r²SCAN+rVV10 gives the reaction H2 → H* + H* (dissociative adsorption) on bare wurtzite ZnO(10-10) (calculated in a cell of 1.34 square nanometers) (remark: a product with both H on O may be much lower) an equilibrium length of the product's newly created H-O bond of 0.98 Å and an equilibrium length of the product's newly created H-Zn bond of 1.57 Å.